Calculated properties

## CrIr₂Rh intermetallic [Ama2]
r2SCAN results
electronic DOS in a window of about ±0.4 eV centered on the Fermi energy: 0.899 states/eV per atom
spin polarization around the Fermi energy: 30.92 %
largest on-site spin moment: 2.353 μ_B

## ordered LaPd₂In₀.₅Al₀.₅ [P3̄m1]
PBEsol results
electronic DOS in a window of about ±0.4 eV centered on the Fermi energy: 0.538 states/eV per atom

## Ag₂Ga intermetallic [P2/m]
MS0 results
electronic DOS in a window of about ±0.4 eV centered on the Fermi energy: 0.290 states/eV per atom

## CaPdCd intermetallic [Pnma]
HSE06 results
electronic DOS in a window of about ±0.4 eV centered on the Fermi energy: 0.362 states/eV per atom

## Ni2Ge [P63/mmc]
optB86b-vdW+SOC results
electronic DOS in a window of about ±0.4 eV centered on the Fermi energy: 0.572 states/eV per atom

## titanium gallium nitride (Ti₇GaN₂) [Fm3̄m], H atom occupying a N lattice site, substitution level 1/8
PBEsol results
remark: doubtful: the average over energy may be far from the value at the Fermi level itself, and can even change the other way
electronic DOS in a window of about ±0.4 eV centered on the Fermi energy: 0.893 states/eV per atom

## Mg₆CuGa₂ intermetallic [P6̄2m], neutral Ga on the Mg site (12-fold site), supercell of 27 atoms
HSE06 results
electronic DOS in a window of about ±0.4 eV centered on the Fermi energy: 0.330 states/eV per atom

## TiHf5NbC7 [Cm], N substituting for C (site 2 of 7), 1 in 21
LDA results
electronic DOS in a window of about ±0.4 eV centered on the Fermi energy: 0.210 states/eV per atom

## CoPtCu₂ intermetallic [P4mm]
PBEsol results
electronic DOS in a window of about ±0.4 eV centered on the Fermi energy: 0.784 states/eV per atom
spin polarization around the Fermi energy: -46.93 %
largest on-site spin moment: 1.708 μ_B

## La8Ge5Bi [I-4], neutral Ge vacancy (site 1 of 2), 28-atom cell
TASK results
electronic DOS in a window of about ±0.4 eV centered on the Fermi energy: 0.702 states/eV per atom

## ordered PtSSe₀.₈Te₀.₂ [P3m1], neutral Pt on the Se site (site 3 of 4), supercell of 45 atoms
TM results
electronic DOS in a window of about ±0.4 eV centered on the Fermi energy: 0.212 states/eV per atom

## V2ZnN [R-3m], neutral V-on-Zn antisite, 28-atom cell
LDA (VWN) results
electronic DOS in a window of about ±0.4 eV centered on the Fermi energy: 0.638 states/eV per atom

## Ti₂Al intermetallic [Pnma]
MS-B86bl results
electronic DOS in a window of about ±0.4 eV centered on the Fermi energy: 0.928 states/eV per atom

## magnesium palladium arsenide (MgPd₄As₂) [P1], neutral As vacancy (site 4 of 4), supercell of 28 atoms
r2SCAN results
electronic DOS in a window of about ±0.4 eV centered on the Fermi energy: 0.381 states/eV per atom

## yttrium nickel titanium germanide (Y₂Ni₃TiGe₄) [P4̄m2]
PBEsol results
electronic DOS in a window of about ±0.4 eV centered on the Fermi energy: 0.513 states/eV per atom

## β-zirconium monosilicide [Cmcm], Au atom occupying a Si lattice site, substitution level 1/12
vdW-DF3-opt1 results
electronic DOS in a window of about ±0.4 eV centered on the Fermi energy: 0.418 states/eV per atom

## Sc₃Ru₂IrAl₃ intermetallic [P6̄2m]
LDA results
electronic DOS in a window of about ±0.4 eV centered on the Fermi energy: 0.682 states/eV per atom

## TiCu7Al5 [C2]
r2SCAN results
electronic DOS in a window of about ±0.4 eV centered on the Fermi energy: 0.339 states/eV per atom

## Ti₃CuAl₂ intermetallic [P2/m], Co atom occupying a Cu lattice site, substitution level 1/4
HSE06 results
electronic DOS in a window of about ±0.4 eV centered on the Fermi energy: 0.620 states/eV per atom

## Y₂Pt₂Bi intermetallic [P4/mbm], neutral Pt on the Y site, supercell of 30 atoms
r2SCAN+SOC results
electronic DOS in a window of about ±0.4 eV centered on the Fermi energy: 0.442 states/eV per atom

## CuIn₄ intermetallic [C2/m], neutral N interstitial, supercell of 30 atoms
HSE12s results
electronic DOS in a window of about ±0.4 eV centered on the Fermi energy: 0.337 states/eV per atom

## Pt₅NiCu₆ intermetallic [Immm]
rMS-RPBEl results
remark: doubtful: a missing or small moment may come from starting with too little spin, or none
electronic DOS in a window of about ±0.4 eV centered on the Fermi energy: 1.130 states/eV per atom

## Ti₂RuRh intermetallic [Fm3̄m]
HSE06 results
electronic DOS in a window of about ±0.4 eV centered on the Fermi energy: 0.665 states/eV per atom

## NbC [P63/mmc], neutral Nb vacancy (site 1 of 2), 48-atom cell
rev-vdW-DF2 results
electronic DOS in a window of about ±0.4 eV centered on the Fermi energy: 0.343 states/eV per atom